Calculated properties

Formula; Functional; Remark; Result
one Br atom on freestanding graphene with a 21.8° 5-7 tilt boundary; transition-state theory on rev-vdW-DF2 on r²SCAN+rVV10 geometries; "not checked against measurements; bonds of the sheet break open; a lower site may be missing; the atom probably desorbs more easily than it passes; rough, by a factor of ten or more; no tunnelling"; "decimal logarithm of the 25 °C crossing rate in s⁻¹ over the through-sheet barrier from the as-landed state -160.1; decimal logarithm of the 400 °C crossing rate in s⁻¹ over the through-sheet barrier from the as-landed state -65.0"
one Ne atom on free-standing monolayer 1H-MoS2 with a vacancy of one Mo and three of its S neighbours (cut from the upper face); transition-state theory on HSE06-D3(BJ) on r²SCAN+rVV10 geometries; "not checked against measurements; the defect has reconstructed, with an atom moved to another site; rough, by a factor of ten or more; no tunnelling"; "log10 of the crossing frequency in s⁻¹ through a single pore from the gas at 1 bar, 25 °C -35.9; log10 of the crossing frequency in s⁻¹ through a single pore from the gas at 1 bar, 400 °C -12.3"